First-principles data

We ran PBEsol on NiCo₂HfO₆ [R3] ((0001) biaxial strain, ε = +0.8%) and found that its strain along the (0001) plane normal is -1.101 %.